DFT results

An O atom (neighbours Ga at 1.83 Å (which has 4 O), Ga at 1.85 Å (4 O), In at 2.27 Å (6 O); H at 2.21 Å; 2.22 Å from the defect) at interstitial H (charge -1; as H on metal; nearest metals Ga at 1.5 Å, Ga at 2.5 Å, Ga at 2.7 Å, In at 2.9 Å and In at 3.2 Å) in amorphous In-Ga-Zn oxide (In:Ga:Zn = 2:3:1) was studied in LAK ΔSCF on r2SCAN geometries (remark: not checked against measurements; a learned potential made the glass; usually not the lowest form at this charge; without the cell's charged background, about 0.2 eV higher per unit of positive charge), where its core-electron binding energy shift ΔCEBE of O 1s from the O mean in the defect-free film equals -0.10 eV. Within LAK ΔSCF on r2SCAN geometries, an O atom (of a hydroxyl; neighbours Zn at 2.01 Å (which has 4 O), Zn at 2.05 Å (4 O), Zn at 2.16 Å (4 O); H at 1.002 Å; 1.0 Å from the defect) at interstitial H (charge +1; as a hydroxyl; nearest metals Zn at 2.3 Å, Zn at 2.3 Å, Zn at 2.4 Å, Zn at 2.6 Å and Zn at 2.9 Å) in amorphous oxide of Ga and Zn in the atomic ratio 1:5 (remark: a learned potential made the glass; without the cell's charged background, about 0.2 eV higher per unit of positive charge) is found to have a core-electron binding energy shift ΔCEBE of O 1s from the O mean in the defect-free film of 1.53 eV.